Calculated properties

| Compound | Case | Theory | Remark | Result |
|---|---|---|---|---|
| the reaction CH2CNHCH* → CH2CNHC* + H* on Ru(0001) | - | harmonic transition-state theory on r2SCAN+rVV10//rev-vdW-DF2 | the same calculation in rev-vdW-DF2 missed its lab check on barriers | base-10 logarithm of the forward reaction rate constant in s⁻¹ at 200 °C 9.7; base-10 logarithm of the forward reaction rate constant in s⁻¹ at 300 °C 10.3; base-10 logarithm of the forward reaction rate constant in s⁻¹ at 400 °C 10.7; log10 of the backward rate constant in site⁻¹ s⁻¹ at 300 °C and unit coverages 6.5 |
| reaction Mo((CH3)3CN)2N* → Mo((CH3)3CN)N* + (CH3)3CN* on Mo/N-terminated β-Mo2N(001) | - | harmonic transition-state theory on rev-vdW-DF2 | this method missed its lab check on barriers; the program warned about an electronic state; the saddle has no imaginary mode on a rigid slab | base-10 logarithm of the forward reaction rate constant in s⁻¹ at 200 °C 3.4; base-10 logarithm of the forward reaction rate constant in s⁻¹ at 300 °C 5.0; base-10 logarithm of the forward reaction rate constant in s⁻¹ at 400 °C 6.1; log10 of the backward rate constant in site⁻¹ s⁻¹ at 300 °C and unit coverages 5.9 |
| the reaction CH3CHCH2* → CH3CHCH* + H* on Co/Si-terminated CoSi2(110) | - | harmonic transition-state theory on RPBE//rev-vdW-DF2 | the barrier may be too low, as DFT didn't follow the whole path | base-10 logarithm of the forward reaction rate constant in s⁻¹ at 200 °C 2.8; base-10 logarithm of the forward reaction rate constant in s⁻¹ at 300 °C 4.5; base-10 logarithm of the forward reaction rate constant in s⁻¹ at 400 °C 5.8; log10 of the backward rate constant in site⁻¹ s⁻¹ at 300 °C and unit coverages 6.0; log10 γ at 300 °C, γ = reaction probability per gas-surface collision -8.5 |
| decomposition of adsorbed Co(PF₂)(PF₃) to adsorbed Co(PF₃) and adsorbed PF₂ on Al/Co-terminated CoAl(110) | - | harmonic transition-state theory on RPBE//rev-vdW-DF2 | an earlier saddle may be higher | base-10 logarithm of the forward reaction rate constant in s⁻¹ at 200 °C 7.5; base-10 logarithm of the forward reaction rate constant in s⁻¹ at 300 °C 8.5; base-10 logarithm of the forward reaction rate constant in s⁻¹ at 400 °C 9.1; log10 of the backward rate constant in site⁻¹ s⁻¹ at 300 °C and unit coverages 9.2 |
| surface reaction N₂O_ads → N₂_ads + O_ads on single-crystal Cu(111) | - | harmonic transition-state theory on rev-vdW-DF2 | this method missed its lab check on barriers; the saddle is mainly another motion than the bond's breaking | base-10 logarithm of the forward reaction rate constant in s⁻¹ at 200 °C 8.3; base-10 logarithm of the forward reaction rate constant in s⁻¹ at 300 °C 8.7; base-10 logarithm of the forward reaction rate constant in s⁻¹ at 400 °C 9.0; log10 of the backward rate constant in site⁻¹ s⁻¹ at 300 °C and unit coverages -9.4; log10 γ at 300 °C, γ = reaction probability per gas-surface collision -4.2 |
| reaction MoF₆* + Si* → MoF₅* + SiF* on Si-terminated Mo₅Si₃(110) | - | harmonic transition-state theory on r2SCAN+rVV10//rev-vdW-DF2 | the same calculation in rev-vdW-DF2 missed its lab check on barriers; the saddle is only one stage's, and another may be higher; DFT didn't follow the whole path | lg(k_f/s⁻¹) at 200 °C, site-normalised, unit coverages 2.8; lg(k_f/s⁻¹) at 300 °C, site-normalised, unit coverages 4.7; lg(k_f/s⁻¹) at 400 °C, site-normalised, unit coverages 6.0; log10 of the backward rate constant in site⁻¹ s⁻¹ at 300 °C and unit coverages -8.6 |
| the reaction Al(CH3)3* + MoO2Cl2* → Al(CH3)3Cl* + MoO2Cl* on Mo(110) | - | harmonic transition-state theory on rev-vdW-DF2 | this method missed its lab check on barriers; only an estimate, as no saddle converged | lg(k_f/s⁻¹) at 200 °C, site-normalised, unit coverages 3.5; lg(k_f/s⁻¹) at 300 °C, site-normalised, unit coverages 5.2; lg(k_f/s⁻¹) at 400 °C, site-normalised, unit coverages 6.4 |
| reaction Hdmap* → dmap* + H* on Ni/Si-terminated NiSi(010) (axes b < a < c) | Hdmap: 1-dimethylamino-2-propanol, dmap: 1-dimethylamino-2-propoxide | harmonic transition-state theory on rev-vdW-DF2 | this method missed its lab check on barriers | base-10 logarithm of the forward reaction rate constant in s⁻¹ at 200 °C 13.0; base-10 logarithm of the forward reaction rate constant in s⁻¹ at 300 °C 13.1; base-10 logarithm of the forward reaction rate constant in s⁻¹ at 400 °C 13.1; log10 of the backward rate constant in site⁻¹ s⁻¹ at 300 °C and unit coverages 1.7; log10 γ at 300 °C, γ = reaction probability per gas-surface collision 0.0 |
| the reaction TiF4* + SiCl3* → TiF3* + SiCl3F* on Si-terminated C49-TiSi2(021) (axes a < c < b) | - | harmonic transition-state theory on r2SCAN+rVV10//rev-vdW-DF2 | the same calculation in rev-vdW-DF2 missed its lab check on barriers; the saddle is only one stage's, and another may be higher; DFT didn't follow the whole path | lg(k_f/s⁻¹) at 200 °C, site-normalised, unit coverages 3.8; lg(k_f/s⁻¹) at 300 °C, site-normalised, unit coverages 5.2; lg(k_f/s⁻¹) at 400 °C, site-normalised, unit coverages 6.1 |
| conversion of adsorbed Al(CH₃)₃ and adsorbed IrF₆ into adsorbed Al(CH₃)₃F and adsorbed IrF₅ on Al/Ir-terminated IrAl(110) | - | harmonic transition-state theory on rev-vdW-DF2 | this method missed its lab check on barriers; a bond is so stretched that an adsorbate may be little more than its pieces; the surface itself rearranges; the barrier may be far too high, as the path may not begin at the reactant's lowest pose; only an estimate, as no saddle converged | lg(k_f/s⁻¹) at 200 °C, site-normalised, unit coverages 4.1; lg(k_f/s⁻¹) at 300 °C, site-normalised, unit coverages 5.4; lg(k_f/s⁻¹) at 400 °C, site-normalised, unit coverages 6.3 |
| decomposition of the TiI adsorbate to Ti and I adatoms on aluminum-terminated Al₃Ti(110) | - | harmonic transition-state theory on rev-vdW-DF2 | this method missed its lab check on barriers | base-10 logarithm of the forward reaction rate constant in s⁻¹ at 200 °C 3.4; base-10 logarithm of the forward reaction rate constant in s⁻¹ at 300 °C 4.9; base-10 logarithm of the forward reaction rate constant in s⁻¹ at 400 °C 6.0; log10 of the backward rate constant in site⁻¹ s⁻¹ at 300 °C and unit coverages 11.4 |
| the reaction Al(CH3)2F* → Al(CH3)F* + CH3* on Al/Ni-terminated NiAl(110) | - | harmonic transition-state theory on rev-vdW-DF2 | this method missed its lab check on barriers | base-10 logarithm of the forward reaction rate constant in s⁻¹ at 200 °C 9.7; base-10 logarithm of the forward reaction rate constant in s⁻¹ at 300 °C 10.2; base-10 logarithm of the forward reaction rate constant in s⁻¹ at 400 °C 10.5; log10 of the backward rate constant in site⁻¹ s⁻¹ at 300 °C and unit coverages 11.0; log10 γ at 300 °C, γ = reaction probability per gas-surface collision 0.0 |
| I2* dissociation into 2 I* on the Si-terminated (112) surface of tetragonal WSi₂ | - | harmonic transition-state theory on rev-vdW-DF2 | this method missed its lab check on barriers; the saddle is mainly another motion than the bond's breaking | base-10 logarithm of the forward reaction rate constant in s⁻¹ at 200 °C 11.8; base-10 logarithm of the forward reaction rate constant in s⁻¹ at 300 °C 11.8; base-10 logarithm of the forward reaction rate constant in s⁻¹ at 400 °C 11.9; log10 of the backward rate constant in site⁻¹ s⁻¹ at 300 °C and unit coverages -5.8; log10 γ at 300 °C, γ = reaction probability per gas-surface collision 0.0 |
| reaction Rh(cod)(Cp)* → Rh(cod)* + (Cp)* on Rh(111) precovered with 10.2 H per nm² | 1.57 nm² cell, cod: 1,5-cyclooctadiene | harmonic transition-state theory on r2SCAN+rVV10//rev-vdW-DF2 | the same calculation in rev-vdW-DF2 missed its lab check on clean surfaces' barriers; the saddle is mainly another motion than the bond's breaking; the slab's lower magnetic state isn't used; may be too fast, as any rise to the separated fragments isn't counted | base-10 logarithm of the forward reaction rate constant in s⁻¹ at 200 °C 4.6; base-10 logarithm of the forward reaction rate constant in s⁻¹ at 300 °C 6.0; base-10 logarithm of the forward reaction rate constant in s⁻¹ at 400 °C 7.0 |
| surface reaction Ta(CH₃)₃Cl₂* + SiI₃* ⟶ Ta(CH₃)₃Cl* + SiClI₃* on the Si-terminated TaSi₂(10-12) slab | - | harmonic transition-state theory on optB88-vdW//rev-vdW-DF2 | the same calculation in rev-vdW-DF2 missed its lab check on barriers | lg(k_f/s⁻¹) at 200 °C, site-normalised, unit coverages -6.7; lg(k_f/s⁻¹) at 300 °C, site-normalised, unit coverages -3.2; lg(k_f/s⁻¹) at 400 °C, site-normalised, unit coverages -0.7; log10 of the backward rate constant in site⁻¹ s⁻¹ at 300 °C and unit coverages 5.0 |
| decomposition of adsorbed cyclic CH(SiH₃)CHCHCHCH to adsorbed cyclopentadienyl and adsorbed SiH₃ on the silicon-terminated (011) surface of PtSi (axes ordered b < a < c) | - | harmonic transition-state theory on RPBE//rev-vdW-DF2 | - | base-10 logarithm of the forward reaction rate constant in s⁻¹ at 200 °C -2.6; base-10 logarithm of the forward reaction rate constant in s⁻¹ at 300 °C 0.2; base-10 logarithm of the forward reaction rate constant in s⁻¹ at 400 °C 2.2; log10 of the backward rate constant in site⁻¹ s⁻¹ at 300 °C and unit coverages -1.8; log10 γ at 300 °C, γ = reaction probability per gas-surface collision -10.5 |
| CCHCO(a) → CHC(a) + CO(a) on the iridium (111) surface | - | harmonic transition-state theory on RPBE//rev-vdW-DF2 | - | base-10 logarithm of the forward reaction rate constant in s⁻¹ at 200 °C 6.9; base-10 logarithm of the forward reaction rate constant in s⁻¹ at 300 °C 8.1; base-10 logarithm of the forward reaction rate constant in s⁻¹ at 400 °C 9.0; log10 of the backward rate constant in site⁻¹ s⁻¹ at 300 °C and unit coverages 2.2 |
| loss of one H atom from adsorbed N(CH₃)₂ to the surface, forming CH₃NCH₂* and H*, on Si-terminated Mo₃Si(110) | - | harmonic transition-state theory on r2SCAN+rVV10//rev-vdW-DF2 | the same calculation in rev-vdW-DF2 missed its lab check on barriers | base-10 logarithm of the forward reaction rate constant in s⁻¹ at 200 °C 3.3; base-10 logarithm of the forward reaction rate constant in s⁻¹ at 300 °C 5.0; base-10 logarithm of the forward reaction rate constant in s⁻¹ at 400 °C 6.1; log10 of the backward rate constant in site⁻¹ s⁻¹ at 300 °C and unit coverages 8.2 |
| reaction Sc(Me-amd)Cp2* + H* → Sc(Me-amd)(Cp)* + CpH* on Al/Sc-terminated Al3Sc(111) | Me-amd: N,N'-dimethylacetamidinate | harmonic transition-state theory on r2SCAN+rVV10//rev-vdW-DF2 | the same calculation in rev-vdW-DF2 missed its lab check on barriers; the path may rise further; only an estimate, as no saddle converged | lg(k_f/s⁻¹) at 200 °C, site-normalised, unit coverages -2.2; lg(k_f/s⁻¹) at 300 °C, site-normalised, unit coverages 0.6; lg(k_f/s⁻¹) at 400 °C, site-normalised, unit coverages 2.6; log10 of the backward rate constant in site⁻¹ s⁻¹ at 300 °C and unit coverages -0.1 |
| surface reaction CH₃I* → CH₃* + I* on the Ni-terminated δ-Ni₂Si(100) surface (axes b < a < c) | - | harmonic transition-state theory on rev-vdW-DF2 | this method missed its lab check on barriers | base-10 logarithm of the forward reaction rate constant in s⁻¹ at 200 °C 7.7; base-10 logarithm of the forward reaction rate constant in s⁻¹ at 300 °C 8.6; base-10 logarithm of the forward reaction rate constant in s⁻¹ at 400 °C 9.2; log10 of the backward rate constant in site⁻¹ s⁻¹ at 300 °C and unit coverages -1.6; log10 γ at 300 °C, γ = reaction probability per gas-surface collision 0.0 |
| the reaction Al(CH3)Br* → Al(CH3)* + Br* on Al-terminated Al3Ta(110) | - | harmonic transition-state theory on optB88-vdW//rev-vdW-DF2 | the same calculation in rev-vdW-DF2 missed its lab check on barriers; the saddle has no imaginary mode on a rigid slab | base-10 logarithm of the forward reaction rate constant in s⁻¹ at 200 °C 8.6; base-10 logarithm of the forward reaction rate constant in s⁻¹ at 300 °C 9.4; base-10 logarithm of the forward reaction rate constant in s⁻¹ at 400 °C 9.9; log10 of the backward rate constant in site⁻¹ s⁻¹ at 300 °C and unit coverages 12.3 |
| Ta(NH₂)Cl* → Ta(NH₂)* + Cl* on the N-terminated ε-TaN(10-11) surface | - | harmonic transition-state theory on RPBE//rev-vdW-DF2 | - | base-10 logarithm of the forward reaction rate constant in s⁻¹ at 200 °C 4.2; base-10 logarithm of the forward reaction rate constant in s⁻¹ at 300 °C 5.7; base-10 logarithm of the forward reaction rate constant in s⁻¹ at 400 °C 6.7; log10 of the backward rate constant in site⁻¹ s⁻¹ at 300 °C and unit coverages 9.9 |
| reaction Ni(CH2CHCH2)(Cp)* → Ni(CH2CHCH2)* + (Cp)* on Ni(111) | - | harmonic transition-state theory on r2SCAN+rVV10//rev-vdW-DF2 | the same calculation in rev-vdW-DF2 missed its lab check on barriers; the saddle is mainly another motion than the bond's breaking | base-10 logarithm of the forward reaction rate constant in s⁻¹ at 200 °C 7.5; base-10 logarithm of the forward reaction rate constant in s⁻¹ at 300 °C 8.3; base-10 logarithm of the forward reaction rate constant in s⁻¹ at 400 °C 8.9; log10 of the backward rate constant in site⁻¹ s⁻¹ at 300 °C and unit coverages -4.7; log10 γ at 300 °C, γ = reaction probability per gas-surface collision 0.0 |
| bond scission in CH₄* yielding CH₃* + H* on Si-terminated TiSi(210) (axes chosen so that b < c < a) | - | harmonic transition-state theory on r2SCAN+rVV10//rev-vdW-DF2 | the same calculation in rev-vdW-DF2 missed its lab check on barriers | base-10 logarithm of the forward reaction rate constant in s⁻¹ at 200 °C 0.8; base-10 logarithm of the forward reaction rate constant in s⁻¹ at 300 °C 2.7; base-10 logarithm of the forward reaction rate constant in s⁻¹ at 400 °C 4.1; log10 of the backward rate constant in site⁻¹ s⁻¹ at 300 °C and unit coverages 7.4; log10 γ at 300 °C, γ = reaction probability per gas-surface collision -9.2 |
| MoOBr₂(ads) → MoOBr(ads) + Br(ads) on Si-terminated tetragonal MoSi₂(112) | - | harmonic transition-state theory on optB88-vdW//rev-vdW-DF2 | the same calculation in rev-vdW-DF2 missed its lab check on barriers; no saddle, as the path falls straight to the products | base-10 logarithm of the forward reaction rate constant in s⁻¹ at 200 °C 13.0; base-10 logarithm of the forward reaction rate constant in s⁻¹ at 300 °C 13.1; base-10 logarithm of the forward reaction rate constant in s⁻¹ at 400 °C 13.0; log10 of the backward rate constant in site⁻¹ s⁻¹ at 300 °C and unit coverages 7.2 |
| loss of one Br atom from adsorbed CH₃Br to the surface, forming CH₃* and Br*, on Si-terminated NbSi₂(10-12) | - | harmonic transition-state theory on optB88-vdW//rev-vdW-DF2 | the same calculation in rev-vdW-DF2 missed its lab check on barriers | base-10 logarithm of the forward reaction rate constant in s⁻¹ at 200 °C 7.2; base-10 logarithm of the forward reaction rate constant in s⁻¹ at 300 °C 8.3; base-10 logarithm of the forward reaction rate constant in s⁻¹ at 400 °C 9.1; log10 of the backward rate constant in site⁻¹ s⁻¹ at 300 °C and unit coverages -7.3; log10 γ at 300 °C, γ = reaction probability per gas-surface collision -2.7 |
| the reaction AlH3(N(CH3)3)* → AlH3* + N(CH3)3* on Al-terminated θ-CuAl2(001) | - | harmonic transition-state theory on rev-vdW-DF2 | this method missed its lab check on barriers | base-10 logarithm of the forward reaction rate constant in s⁻¹ at 200 °C 5.8; base-10 logarithm of the forward reaction rate constant in s⁻¹ at 300 °C 7.2; base-10 logarithm of the forward reaction rate constant in s⁻¹ at 400 °C 8.1; log10 of the backward rate constant in site⁻¹ s⁻¹ at 300 °C and unit coverages 8.7; log10 γ at 300 °C, γ = reaction probability per gas-surface collision 0.0 |
| decomposition of adsorbed AlH(CH₃)₂Cl to adsorbed AlH(CH₃)Cl and adsorbed CH₃ on Al/Rh-terminated RhAl(110) | - | harmonic transition-state theory on optB88-vdW//rev-vdW-DF2 | the same calculation in rev-vdW-DF2 missed its lab check on barriers; a bond is so stretched that an adsorbate may be little more than its pieces; only an estimate, as no saddle converged | base-10 logarithm of the forward reaction rate constant in s⁻¹ at 200 °C 12.9; base-10 logarithm of the forward reaction rate constant in s⁻¹ at 300 °C 12.9; base-10 logarithm of the forward reaction rate constant in s⁻¹ at 400 °C 12.8 |
| cyclo[C(CH₂CH₃)(SiI₂)CHCHCHCH]* → cyclo[C(CH₂CH₃)(SiI)CHCHCHCH]* + I* on Si-terminated IrSi(011) (b < a < c) | - | harmonic transition-state theory on rev-vdW-DF2 | this method missed its lab check on barriers | base-10 logarithm of the forward reaction rate constant in s⁻¹ at 200 °C 11.0; base-10 logarithm of the forward reaction rate constant in s⁻¹ at 300 °C 11.2; base-10 logarithm of the forward reaction rate constant in s⁻¹ at 400 °C 11.4; log10 of the backward rate constant in site⁻¹ s⁻¹ at 300 °C and unit coverages 10.1 |
| reaction Ti(N(CH3)2)2(NH3)Cl* → Ti(N(CH3)2)2Cl* + NH3* on N/Ti-terminated TiN(100) | - | harmonic transition-state theory on RPBE//rev-vdW-DF2 | no saddle was found on the path | base-10 logarithm of the forward reaction rate constant in s⁻¹ at 200 °C 7.2; base-10 logarithm of the forward reaction rate constant in s⁻¹ at 300 °C 8.3; base-10 logarithm of the forward reaction rate constant in s⁻¹ at 400 °C 9.0; log10 of the backward rate constant in site⁻¹ s⁻¹ at 300 °C and unit coverages 7.6 |
| HF* → F* + H* on Ru/Si-terminated CsCl-type RuSi(110) | - | harmonic transition-state theory on rev-vdW-DF2 | this method missed its lab check on barriers | base-10 logarithm of the forward reaction rate constant in s⁻¹ at 200 °C 6.3; base-10 logarithm of the forward reaction rate constant in s⁻¹ at 300 °C 7.2; base-10 logarithm of the forward reaction rate constant in s⁻¹ at 400 °C 7.7; log10 of the backward rate constant in site⁻¹ s⁻¹ at 300 °C and unit coverages 0.8; log10 γ at 300 °C, γ = reaction probability per gas-surface collision -4.8 |
| process Hf(NH₃)I₃(a) → Hf(NH₂)(HI)I₂(a) at the Hf/N-terminated HfN(100) surface | - | harmonic transition-state theory on r2SCAN+rVV10//rev-vdW-DF2 | the same calculation in rev-vdW-DF2 missed its lab check on barriers; the program warned about an electronic state | base-10 logarithm of the forward reaction rate constant in s⁻¹ at 200 °C -2.8; base-10 logarithm of the forward reaction rate constant in s⁻¹ at 300 °C 0.0; base-10 logarithm of the forward reaction rate constant in s⁻¹ at 400 °C 1.9; log10 of the reverse rate constant in s⁻¹ at 300 °C 6.7 |